Simulation summary

compound	space group	system	functional	formation energy [eV per atom]
Sn4PtS5Se5	Cm, monoclinic	two-dimensional crystal, thickness 1 layer	r2SCAN+D3(BJ)	-0.43